Computed values

Within r2SCAN+D3(BJ), v$_\text{Ga}^{0}$ (site 2 of 2) in orthorhombic Sc$_{3}$Ga$_{3}$Al$_{2}$N$_{8}$ (Cmm2) (32-atom supercell) is found to have a net spin moment of the cell of 1 μB and a largest spin moment on one atom of 0.675 μB.
Within r2SCAN+D3(BJ), v$_\text{Zn}^{0}$ (site 2 of 2) in orthorhombic ordered Mg$_{0.4}$Zn$_{0.6}$S (Imm2) (30-atom supercell) is found to have a net spin moment of the cell of 2 μB and a largest spin moment on one atom of 0.318 μB.
Within HISS, Si substituting for P in In7P3As4 (R3) (1 in 6) (remark: doubtful) is found to have a net spin moment of the cell of 0.250 μB and a largest spin moment on one atom of 0.048 μB.
Within DFT-r2SCAN, Ta$_\text{Np}$ (next to 4 O and 2 S) in cubic Np$_{4}$SO$_{3}$ (Pm-3m) (with 6.25% tantalum) is found to have a net spin moment of the cell of 54.55 μB and a largest spin moment on one atom of 3.891 μB.
Co$_\text{Ge}$ in alpha-GeTe (site fraction 1/16) was studied in BEEF-vdW (remark: doubtful: the moment doesn't fit the electron count, so bands are partly filled on this k-mesh), where its net spin moment of the cell equals 2.499 μB and its largest spin moment on one atom equals 1.884 μB.
Within DFT-PBEsol, W substituting for Si in SiC2N4 (Pn-3m) (1 in 8) is found to have a net spin moment of the cell of 2 μB.
Co substituting for Au (site 1 of 2) in KAuCl4 (P21/c) (1 in 4) was studied in DFT (LDA), where its net spin moment of the cell equals 2.005 μB and its largest spin moment on one atom equals 1.530 μB.
Within PBEsol+SOC, Fe$_\text{Ir}$ in rhombohedral Mg$_{2}$IrInO$_{6}$ (R3) (site fraction 1/4) (remark: not the ground state; doubtful: the moment doesn't fit the electron count, so bands are partly filled on this k-mesh) is found to have a net spin moment of the cell of 4.21 μB, a largest spin moment on one atom of 2.277 μB and a largest orbital moment on one atom, in size of 0.066 μB.
Within HSE03, Sb$_\text{Sn}$ in rhombohedral ScFe$_{2}$SnO$_{6}$ (R3) (site fraction 1/4) (remark: doubtful: the cells may be in different spin or electronic states, so their differences needn't come from the stated change) is found to have a net spin moment of the cell of 3 μB.
V$_\text{Al}^{0}$ (site 2 of 2) in orthorhombic ordered In$_{0.25}$Al$_{0.75}$N (Amm2) (32-atom supercell) was studied in r2SCAN+D3(BJ)-ATM, where its net spin moment of the cell equals 3 μB and its largest spin moment on one atom equals 0.619 μB.
Within DFT-PBEsol, Ir$_\text{Cd}$ in hawleyite (CdS) (site fraction 1/16) is found to have a net spin moment of the cell of 2.999 μB and a largest spin moment on one atom of 1.309 μB.
Within DFT-r2SCAN, Rh$_\text{Ru}^{0}$ in trigonal RuRhCo (P3m1) (27-atom supercell) (remark: doubtful) is found to have a net spin moment of the cell of 19.71 μB.
Within BEEF-vdW, Ni$_\text{Al}$ in beta-Al$_{2}$TiO$_{5}$ (Cmcm) (site fraction 1/12) is found to have a net spin moment of the cell of 0.999 μB and a largest spin moment on one atom of 0.760 μB.
Within SCAN0, In12Ga3Si2N13 (C2) (far pair) is found to have a net spin moment of the cell of 2 μB and a largest spin moment on one atom of 0.180 μB.
Within DFT-PBEsol, a neutral Ge vacancy (site 1 of 14) in Ge7Si (Pm) (32-atom cell) (remark: doubtful) is found to have a net spin moment of the cell of 0.182 μB and a largest spin moment on one atom of 0.024 μB.
Within TASK, Sb$_\text{Se}$ (next to 1 Si and 1 Sn) in monoclinic SnGe$_{2}$SiSe$_{8}$ (P2) (site fraction 1/16) is found to have a net spin moment of the cell of 1 μB and a largest spin moment on one atom of 0.382 μB.